{"compound": "Al₂S₂ClBr", "space_group": "#8", "method": "r2SCAN+D3(BJ)", "softest optical mode frequency at q = 0 (negative if unstable) [cm^-1]": 55.46}
{"compound": "InCsTe₂", "space_group": "#5", "method": "SOGGA", "E_f [eV/atom]": -0.61}
{"compound": "Ti3Cu2Pd", "space_group": "P4/mmm", "method": "r2SCAN", "DOS within ~0.2 eV of E_F [states/eV per atom]": 1.279, "polarization-averaged intraband plasma energy [eV]": 5.032, "in-plane Drude plasma frequency [eV]": 5.457, "bare c-axis plasma frequency ω_p,c [eV]": 4.053, "directionally averaged resistivity–mean free path product [10⁻¹⁶ Ω m²]": 6.778, "basal-plane ρλ [10⁻¹⁶ Ω m²]": 5.829}
{"compound": "Al₄GaP₄N", "space_group": "#1", "method": "PBEsol", "average high-frequency dielectric constant": 8.829, "orientationally averaged refractive index in the long-wavelength limit": 2.971}
{"compound": "K2Li4BiAs", "space_group": "Pmm2", "method": "HSE06", "computed minimum direct band gap [eV]": 0.831}
{"compound": "Bi₂Sb₂S₃Se₃", "space_group": "#160", "method": "HSE06+D3(BJ)", "softest optical mode frequency at q = 0 (negative if unstable) [cm^-1]": 20.37}
{"compound": "Ti₂Hf₂O", "space_group": "#164", "method": "r2SCAN", "remark": "without LO-TO splitting", "top zone-centre optical mode [cm^-1]": 451}
{"compound": "Al4P3Sb", "space_group": "P3m1", "system": "on the lattice of Ga4P3Sb", "method": "PBEsol", "softest optical mode frequency at q = 0 (negative if unstable) [cm^-1]": 47.10}
{"compound": "Mg₃CaH₄As₄", "space_group": "#3", "method": "r2SCAN", "remark": "doubtful: it relaxed to a cell whose proportions differ from the given one's by over 8%", "compression modulus [GPa]": 28}
{"compound": "LuTeH", "space_group": "#187", "method": "PBEsol", "C33 [GPa]": 161.7, "C44 [GPa]": 74.73, "Hill-averaged Poisson ratio": 0.189, "isotropic aggregate V_P [km/s]": 4.136, "transverse acoustic velocity v_T in polycrystalline form [km/s]": 2.561, "Debye temperature derived from elastic moduli [K]": 323.6}
{"compound": "Bi₂Ag₂O₂SSe", "space_group": "#99", "method": "r2SCAN+D3(BJ)", "hole effective mass (harmonic mean over directions) [m_e]": 0.468}
{"compound": "Al₂Zn₂Ca", "space_group": "#69", "method": "HSE06", "volume [Å³/atom]": 19.5}
{"compound": "SnCr₂CoO₆", "space_group": "#146", "method": "HISS", "remark": "doubtful", "hole effective mass (harmonic mean over directions) [m_e]": 6.060}
{"compound": "Al₄GaInN₃P₃", "space_group": "#8", "system": "under uniaxial strain of +1.5% in the [100] direction", "method": "PBEsol", "ΔE vs. the undeformed cell [meV atom⁻¹]": 1.697, "uniaxial tensile stress (negative in compression) [GPa]": 2.315}
{"compound": "Al₃In₃PSb₅", "space_group": "#156", "method": "PBEsol", "C44 [GPa]": 19.99, "Hill-averaged Poisson ratio": 0.295, "empirical Vickers hardness estimate [GPa]": 3.648, "isotropic aggregate V_P [km/s]": 4.130, "transverse acoustic velocity v_T in polycrystalline form [km/s]": 2.228, "Debye temperature derived from elastic moduli [K]": 237.5}
{"compound": "Sn₃ZnO₄", "space_group": "#25", "method": "HSE06", "computed minimum direct band gap [eV]": 2.338, "hole effective mass (harmonic mean over directions) [m_e]": 0.510}
{"compound": "GeSbTe₃", "space_group": "#160", "system": "under uniaxial strain of -1.6% in the [11̄00] direction", "method": "rVV10", "remark": "without LO-TO splitting", "top zone-centre optical mode [cm^-1]": 172}
{"compound": "Ga₄AsBi₃", "space_group": "#160", "method": "SevenNet-l3i5 (machine-learned potential)", "softest optical mode frequency at q = 0 (negative if unstable) [cm^-1]": 24.83}
{"compound": "orthorhombic CuGeO₃", "method": "r2SCAN0", "remark": "not the ground state", "highest spin magnetic moment among all atomic sites [Bohr magnetons]": 0.783}
{"compound": "TaAu5", "space_group": "P4/mmm", "method": "r2SCAN", "volume [Å³/atom]": 17.5}
{"compound": "ordered GeSe₀.₅Te₀.₅", "space_group": "#160", "system": "+3% (0001) biaxial strain, out-of-plane dimension fixed", "method": "LDA", "computed minimum direct band gap [eV]": 0.960}
{"compound": "Al₄InP₃As₂", "space_group": "#44", "system": "(001) biaxial strain, ε = -2.4%", "method": "PBEsol", "ΔE vs. the undeformed cell [meV atom⁻¹]": 9.319, "⟨σ_∥⟩ (tension positive) [GPa]": -2.864}
{"compound": "BeCdPH", "space_group": "#156", "method": "LDA", "volume [Å³/atom]": 12.4}
{"compound": "Ba3GeN", "space_group": "Pm-3m", "method": "PBEsol", "compression modulus [GPa]": 38}